Q: What does r²SCAN give for Rb2U3IrO12 [R-3m]?
A: The iridium 5d occupation number per atom is 6.4, the centre of gravity of the occupied Ir 5d states with respect to the top of the valence band is -3.57 eV, the oxygen 2p occupation number per atom is 4.6 and the centre of gravity of the occupied O 2p states with respect to the top of the valence band is -3.53 eV.

Q: What does r²SCAN give for TiIrCu [Cmcm]?
A: The titanium 3d occupation number per atom is 2.8, the DOS-weighted average of E − EF over occupied Ti 3d states is -2.30 eV, the iridium 5d occupation number per atom is 8.1, the DOS-weighted average of E − EF over occupied Ir 5d states is -3.12 eV, the copper 3d occupation number per atom is 9.7 and the DOS-weighted average of E − EF over occupied Cu 3d states is -3.10 eV.

Task: estimate the HSE06 result for BaOs2O8 [C2/m].
Answer: computed band gap 1.6 eV

Task: estimate the r2SCAN+rVV10 result for TeSO5 [P-1].
Answer: single-crystal elastic constant C11 74.4 GPa, single-crystal elastic constant C12 23.3 GPa, single-crystal elastic constant C13 40.1 GPa, single-crystal elastic constant C22 66.8 GPa, single-crystal elastic constant C23 35.6 GPa and single-crystal elastic constant C33 112 GPa

Q: What does r²SCAN give for LiSr2RuN4 [P21/m]?
A: The average electron effective mass is 3.90 m_0.

Task: estimate the HSE06 result for Cs₂GeSe₂S [C2/m, #12].
Answer: computed direct band gap 3.15 eV and computed electronic band gap Eg with SOC included 3.07 eV

Task: estimate the r2SCAN+U result for Mn7Si3O14 [P21].
Answer: effective mass of holes in the a direction 19 m_0

Task: estimate the r²SCAN result for WMnFeAl [F-43m].
Answer: modulus of elasticity in shear 165 GPa, E-modulus 409 GPa, negative ratio of transverse to axial strain 0.24, calculated density 10.9 g/cm3, bulk modulus B 266 GPa and universal anisotropy index A^U 0.00

Q: What does r²SCAN give for LiCdNbO4 [Cmcm]?
A: The me* along c is 0.47 m_0, the me* along b is 0.87 m_0 and the electron mass parallel to the a-axis is 1.4 m_0.

Task: estimate the r²SCAN result for Pt₁₅AlSn₄ [P4/mmm, #123].
Answer: Vzz at the Al nucleus -0.39 ×10²¹ V/m², quadrupole asymmetry parameter for aluminum 0.00, magnitude of the Al quadrupole coupling constant 1.39 MHz and maximum aluminum nuclear quadrupole resonance (NQR) frequency 0.417 MHz

Q: What does r²SCAN give for LaPt₄In₆ [I4̄2m, #121]?
A: The density of states at the Fermi energy including spin-orbit interaction is 0.18 per eV per atom.

Task: estimate the r²SCAN result for La₁₁Pt₄Ga₉ [Cmmm, #65].
Answer: gallium 4s occupation number per atom 1.2, DOS-weighted average of E − EF over occupied Ga 4s states -5.97 eV, gallium 4p occupation number per atom 2.0 and DOS-weighted average of E − EF over occupied Ga 4p states -1.69 eV

Q: What does r2SCAN+rVV10 give for Sr₆Ge₂ON [Fm3̄m, #225]?
A: The ε2^inter(3 eV) is 8.2 and the ε2^inter(5 eV) is 5.0.

Task: estimate the r²SCAN result for MnPd₃Pt₂ [Cmmm, #65] (remark: metallic, and in good metals electrons carry most of the heat).
Answer: Pugh's ratio B/G 2.88, speed of sound (longitudinal) 4.50 km s⁻¹, shear-wave speed cs 2.19 km s⁻¹, mean sound speed 2.46 km s⁻¹, Debye temp. 298 K and minimum lattice thermal conductivity 0.82 W/mK

Q: What does r2SCAN+U give for SrLaNiRuO₆ [Pc, #7]?
A: The ruthenium 4d occupation number per atom is 5.6, the centre of gravity of the occupied Ru 4d states with respect to the top of the valence band is -4.11 eV, the oxygen 2p occupation number per atom is 5.0 and the centre of gravity of the occupied O 2p states with respect to the top of the valence band is -2.75 eV.

Task: estimate the r²SCAN result for SrCa₂Ir [Cmcm, #63].
Answer: NN Ca–Ir separation 2.95 Å and NN Sr–Ir separation 3.09 Å